[r2SCAN with spin–orbit coupling] CsRuCl₆ (space group R3̄m, rhombohedral): MCA constant = 0.15 MJ/m³, magneto-crystalline anisotropy energy E_MCA = 0.21 meV per magnetic atom
[HSE] LiAgSc₂Se₄ (space group P2/m, monoclinic): calculated band gap E_g = 1.86 eV
[r²SCAN] Ca₂Cu₃ (space group Immm, orthorhombic): plasma frequency ω_p = 4.85 eV, rms electron group velocity at E_F = 6.13 ×10⁵ m/s, ρλ = 13.6 ×10⁻¹⁶ Ω m², plasma frequency along the direction where it is lowest = 3.90 eV, largest principal plasma frequency = 5.66 eV, resistivity–mean free path product along the best axis = 10.7 ×10⁻¹⁶ Ω m²
[r²SCAN] Ca3Au7Sn2Ge2 (space group Imm2): single-crystal elastic constant C44 = 31.2 GPa, single-crystal elastic constant C55 = 35.7 GPa, single-crystal elastic constant C66 = 26.3 GPa